Simulation summary

RbVCl3 (rubidium vanadium chloride) [P6_3/mmc], (0001) in-plane biaxial strain of +1.5% by DFT-PBE -> strain normal to the (0001) plane -0.366 %
In2Al2P3As [R3m], (0001) in-plane biaxial strain of -3.6% by DFT-PBE -> strain normal to the (0001) plane 2.025 %
Hf5CN4 [R-3m], (0001) in-plane biaxial strain of +3% by DFT-PBE -> strain normal to the (0001) plane -2.089 %
Al2AsSb [P3m1], -1% biaxial strain in the (0001) plane by DFT-PBEsol -> strain normal to the (0001) plane 0.499 %